First-principles data

Sr2Ru4Si2AsP [No. 38], -3% uniaxial strain along [010] by r²SCAN+D3(BJ) -> calculated electronic band gap 0.00 eV
MgCu2ZrTe4 [No. 121] by HSE -> calculated electronic band gap 1.63 eV